the gas-phase dissociation ZrCl3(NMe2) → ZrCl2(NMe2) + Cl | r²SCAN-D4//ωB97X-D3(BJ) (remark: not checked against measurements) | dissociation energy at 0 K: 5.02 eV
gas-phase dissociation SeMe(SH) → SeMe + SH | ωB97M-V//ωB97X-D3(BJ) (remark: not checked against measurements) | dissociation energy at 0 K: 2.37 eV
AlF(NH2)(g) dissociating to AlF(g) and NH2(g) | B2GP-PLYP-D3(BJ)//ωB97X-D3(BJ) (remark: not checked against measurements) | dissociation energy at 0 K: 2.38 eV
SiCl3(NiPr2)(g) dissociating to SiCl3(g) and NiPr2(g) | r²SCAN-D4//ωB97X-D3(BJ) (remark: not checked against measurements) | dissociation energy at 0 K: 3.70 eV
the gas-phase dissociation CH3CCl3 → CCl3 + CH3, parent molecule: 1,1,1-trichloroethane | r²SCAN-D4//ωB97X-D3(BJ) (remark: not checked against measurements) | dissociation energy at 0 K: 3.25 eV
Zr(OH)3(g) dissociating to Zr(OH)2(g) and OH(g) | B2GP-PLYP-D3(BJ)//ωB97X-D3(BJ) (remark: not checked against measurements; a ground state's spin is unsure) | dissociation energy at 0 K: 5.75 eV
Ru(C2H4)(CO)(g) dissociating to Ru(CO)(g) and C2H4(g) | CCSD(T)//ωB97X-D3(BJ) (remark: not checked against measurements; some of this molecule's thresholds have a large triples correction; a ground state's spin is unsure) | dissociation energy at 0 K: 1.64 eV
gas-phase dissociation In(NEtMe)3 → In(NEtMe)2 + NEtMe | r²SCAN-D4//ωB97X-D3(BJ) (remark: not checked against measurements) | dissociation energy at 0 K: 1.91 eV
gas-phase dissociation InMe(OH2) → In(OH2) + CH3 | r²SCAN-D4//ωB97X-D3(BJ) (remark: not checked against measurements) | dissociation energy at 0 K: 2.12 eV
gas-phase TiCl2(NH2)2 fragmenting into TiCl(NH2)2 and atomic chlorine | PBE0-D3(BJ)//ωB97X-D3(BJ) (remark: not checked against measurements) | dissociation energy at 0 K: 4.19 eV
gas-phase dissociation W(tBu)Cl5 → W(tBu)Cl4 + Cl | PBE0-D3(BJ)//ωB97X-D3(BJ) (remark: not checked against measurements) | dissociation energy at 0 K: 1.91 eV
gas-phase dissociation TiCpCl → TiCp + Cl | PBE0-D3(BJ)//ωB97X-D3(BJ) (remark: not checked against measurements; a ground state's spin is unsure) | dissociation energy at 0 K: 5.44 eV
gas-phase dissociation Al(NMe2) → Al + NMe2 | r²SCAN-D4//ωB97X-D3(BJ) (remark: not checked against measurements) | dissociation energy at 0 K: 3.53 eV
the gas-phase dissociation WCp2H2 → WCp2H + H | PBE0-D3(BJ)//ωB97X-D3(BJ) (remark: not checked against measurements) | dissociation energy at 0 K: 3.01 eV
gas-phase dissociation GeMe3(acac) → GeMe3 + acac, acac: acetylacetonato | ωB97M-V//ωB97X-D3(BJ) (remark: not checked against measurements) | dissociation energy at 0 K: 3.36 eV
gas-phase dissociation Ni(MeCp)(OH) → Ni(OH) + MeCp | r²SCAN-D4//ωB97X-D3(BJ) (remark: not checked against measurements) | dissociation energy at 0 K: 3.62 eV
gas-phase dissociation CH2=CMeCOOMe → CH3C(CH2)C(O)OCH2 + H, parent molecule: methyl methacrylate | r²SCAN-D4//ωB97X-D3(BJ) (remark: not checked against measurements; a structure keeps a stray imaginary mode) | dissociation energy at 0 K: 3.93 eV
gas-phase dissociation HfF4(py) → HfF3(py) + F, py: pyridine | B2GP-PLYP-D3(BJ)//ωB97X-D3(BJ) (remark: not checked against measurements) | dissociation energy at 0 K: 6.76 eV
dissociation of gaseous (ZnCl2)2 into its monomers | PBE0-D3(BJ)//ωB97X-D3(BJ) (remark: not checked against measurements) | dissociation energy at 0 K: 0.92 eV
gas-phase dissociation StBu → tBu + S, parent molecule: tert-butanethiyl radical | r²SCAN-D4//ωB97X-D3(BJ) (remark: not checked against measurements) | dissociation energy at 0 K: 2.81 eV
gas-phase WClBr fragmenting into WCl and atomic bromine | r²SCAN-D4//ωB97X-D3(BJ) (remark: not checked against measurements; a ground state's spin is unsure) | dissociation energy at 0 K: 3.95 eV
the gas-phase dissociation ZnMeCl → ZnCl + CH3 | PBE0-D3(BJ)//ωB97X-D3(BJ) (remark: not checked against measurements) | dissociation energy at 0 K: 3.10 eV
the gas-phase dissociation BMe2(NSi2H6) → BMe(NSi2H6) + CH3 | r²SCAN-D4//ωB97X-D3(BJ) (remark: not checked against measurements) | dissociation energy at 0 K: 3.97 eV
gas-phase dissociation Ta(NMe2)4 → Ta(NMe2)3 + NMe2 | ωB97M-V//ωB97X-D3(BJ) (remark: not checked against measurements) | dissociation energy at 0 K: 3.62 eV
the gas-phase dissociation n-C3F7OCH3 → CH3OCFCF2CF3 + F, parent molecule: heptafluoropropyl methyl ether | PBE0-D3(BJ)//ωB97X-D3(BJ) (remark: not checked against measurements) | dissociation energy at 0 K: 4.96 eV
Mo(C2H4)(CO)3(g) dissociating to Mo(C2H4)(CO)2(g) and CO(g) | PBE0-D3(BJ)//ωB97X-D3(BJ) (remark: not checked against measurements) | dissociation energy at 0 K: 2.04 eV
gas-phase dissociation SnH3(NHtBu) → SnH2(NHtBu) + H | PBE0-D3(BJ)//ωB97X-D3(BJ) (remark: not checked against measurements) | dissociation energy at 0 K: 2.90 eV
the gas-phase dissociation Ru(EtCp)Et(CO)2 → RuEt(CO)2 + EtCp | r²SCAN-D4//ωB97X-D3(BJ) (remark: not checked against measurements) | dissociation energy at 0 K: 3.59 eV
the gas-phase dissociation ZnMe2(NMe3) → ZnMe2 + NMe3 | B2GP-PLYP-D3(BJ)//ωB97X-D3(BJ) (remark: not checked against measurements) | dissociation energy at 0 K: 0.42 eV
the gas-phase dissociation CCl2I2 → CCl2I + I | CCSD(T)//ωB97X-D3(BJ) (remark: not checked against measurements) | dissociation energy at 0 K: 1.60 eV
the gas-phase dissociation GaH(OH) → Ga(OH) + H | CCSD(T)//ωB97X-D3(BJ) (remark: not checked against measurements) | dissociation energy at 0 K: 1.01 eV
Fe(C2H4)(CO)4(g) dissociating to Fe(CO)4(g) and C2H4(g) | B2GP-PLYP-D3(BJ)//ωB97X-D3(BJ) (remark: not checked against measurements; the double hybrid and the other functionals disagree; a ground state's spin is unsure; spin-contaminated) | dissociation energy at 0 K: 2.60 eV